First-principles data

PdV5 in Cmmm by r2SCAN -> average Bader volume of V 12.4 Å^3, average Bader volume of Pd 19.4 Å^3
AuAgPtPd in R3m by r2SCAN -> mean Bader charge on palladium atoms 0.06 e, mean Bader charge on platinum atoms -0.17 e, mean Bader charge on silver atoms 0.20 e, mean Bader charge on gold atoms -0.09 e
InRuLa2 in Amm2 by r2SCAN -> size of the In NMR quadrupolar coupling C_Q 281 MHz, maximum indium nuclear quadrupole resonance (NQR) frequency 46.3 MHz
Pt3Zr7 in P6_3mc by r2SCAN -> average Bader volume of Zr 17.9 Å^3, average Bader volume of Pt 30.2 Å^3
RuNa2H6 in Cmcm by r2SCAN + SOC -> r2SCAN gap with SOC 0.84 eV
CoLaB in P4/nmm by r2SCAN+rVV10 -> Fermi-level density of states 0.51 per eV per atom
YRhSi3 in Cmmm by r2SCAN -> optical reflectivity R at 450 nm 42 %, optical reflectivity R at 550 nm 42 %, optical reflectivity R at 633 nm 43 %, optical reflectivity R at 650 nm 44 %
MnTl2Cl5 in Cm by HSE06 -> calculated direct gap E_g^dir 2.25 eV, bandgap calculated with spin–orbit coupling (SOC) 1.91 eV
Nd(HSeO3)(SeO3)·2H2O in P2_12_12_1 by r2SCAN+rVV10 shifted to the HSE06 gap (remark: 4f levels left out) -> lowest photon energy with direct absorption coefficient α_dir ≥ 1 μm⁻¹ 6.16 eV, calculated absorption edge offset above E_g 0.12 eV, lowest photon energy with direct absorption coefficient α_dir ≥ 10 μm⁻¹ 6.23 eV, direct absorption coefficient at 589 nm 0.00 per μm, theoretical maximum power conversion efficiency of a 0.5 μm thick solar cell from direct absorption 0.0 %
BaB4O7 in Pmn2_1 by r2SCAN -> bulk modulus K 169 GPa
In2RhHf6 in P-62m by r2SCAN -> PDOS(E_F) of hafnium 5d orbitals per eV per atom of Hf 1.13, PDOS(E_F) of rhodium 4d orbitals per eV per atom of Rh 0.34, PDOS(E_F) of indium 5s orbitals per eV per atom of In 0.020, PDOS(E_F) of indium 5p orbitals per eV per atom of In 0.22
CsCeZn2Br8 in R-3 by r2SCAN+U -> occupied Zn 3d band center relative to the valence band maximum -6.05 eV, 4p-projected electron count per Br site in the occupied bands 5.5, occupied Br 4p band center relative to the valence band maximum -1.92 eV
Al2HgTeSe3 in P1 by r2SCAN+rVV10 -> minimum Al–Se interatomic distance 2.40 Å, minimum Al–Te interatomic distance 2.62 Å, minimum Hg–Se interatomic distance 2.68 Å
Ir2CaP in I4_1/amd by r2SCAN -> optical reflectivity R at 450 nm 49 %, optical reflectivity R at 550 nm 53 %, optical reflectivity R at 633 nm 53 %, optical reflectivity R at 650 nm 53 %
NbCo2Te3 in P2_1/m by r2SCAN+rVV10 -> Fermi-level density of states 0.27 per eV per atom
NiVTa in Imma by r2SCAN -> imaginary part of the interband dielectric function at 0.5 eV 101, imaginary part of the interband dielectric function at 0.75 eV 64, imaginary part of the interband dielectric function at 1 eV 48, imaginary part of the interband dielectric function at 1.25 eV 44, imaginary part of the interband dielectric function at 1.5 eV 36, imaginary part of the interband dielectric function at 2 eV 26
Ca2Zn4InGa3 in P-4m2 by r2SCAN -> plasma energy ħω_p 6.01 eV, root-mean-square Fermi velocity 9.14 ×10⁵ m/s, resistivity–mean free path product (ρλ) 12.9 ×10⁻¹⁶ Ω m², minimum plasma frequency 5.47 eV, largest principal value of ω_p 6.27 eV, best-axis ρλ 11.7 ×10⁻¹⁶ Ω m²
CuLuEuS3 in Cmcm by r2SCAN -> formation enthalpy -1.90 eV per atom
Ga2Au2ScSr in P-3m1 by r2SCAN -> V_zz(Sr) -4.20 ×10²¹ V/m², (V_xx − V_yy)/V_zz at the Sr site 0.00, size of the Sr NMR quadrupolar coupling C_Q 31.0 MHz, maximum strontium nuclear quadrupole resonance (NQR) frequency 5.16 MHz, V_zz(Sc) 1.53 ×10²¹ V/m², (V_xx − V_yy)/V_zz at the Sc site 0.00
ZnRh5W4 in P4/mmm by r2SCAN -> calculated bandgap 0.00 eV
Tl2UBr2Cl4 in C2/m by r2SCAN+U -> DOS effective mass m_d* of the conduction band 18 m_e, effective DOS N_c (T = 300 K) 1.9e+21 per cm³, energy offset of the next same-spin conduction band 0.36 eV, separation between E_c↑ and E_c↓ 0.95 eV, effective hole mass 8.4 m_e, hole density-of-states effective mass 5.6 m_e
tetragonal Rh2CuO4 by r2SCAN -> CIELAB lightness 61, a* coordinate in CIELAB color space 1, b* (CIELAB color) -1, CIE 1976 a,b chroma 1
NpLa3Rb4Se8 in R-3m by r2SCAN+rVV10 -> valence-band hole effective mass within the ab plane 2.0 m_e, c-axis hole effective mass 27 m_e
Np2ScNaO8 in Cmmm by r2SCAN+U -> minimum Np–O interatomic distance 1.92 Å, minimum Sc–O interatomic distance 2.11 Å, minimum Na–O interatomic distance 2.24 Å